Simulation summary

Q: What does r2SCAN+rVV10 give for the band of the antisymmetric Si-N stretch of N bonded to two C and Si (mixed with the symmetric N-C stretch of CH3 bonded to N; one mode per cell) at the reacting site after the step O-SiMe3* + SiH(NMe2)3 → O-SiH(NMe2)2* + SiMe3(NMe2) (earlier: SiMe3(NMe2) binds at O-H and loses NMe2 as HNMe2) on α-cristobalite SiO2(101) with 4.9 single silanols per nm² (1.6 nm² cell) (remark: such values missed their lab check in r2SCAN+rVV10; the product may have lower forms; less sure, as it couples to atoms that were held)?
A: The band position (harmonic approximation) is 707 cm⁻¹.

Q: What does PBEsol ΔSCF on r2SCAN+rVV10 geometries give for a surface Ir atom (bonded to O and 9 Ir, and to Ga of the adsorbate; 1.2 Å below the adsorbate-free surface's top heavy atom; one of 2 alike) beside reacted GaCl3 (split into Cl2Ga (on Ir) and Cl (on Ir)) on Ir(111)-(2×2) with 0.25 ML of O in fcc sites (at a coverage of 0.98/nm²) (remark: its lab check passed, but had no case like this; other products may be lower)?
A: The BE(Ir 4f7/2) relative to the Fermi edge with single-line experimental calibration is 60.66 eV and the iridium 4f7/2 core-electron binding energy shift (ΔCEBE) from the same level in the substrate is -0.15 eV.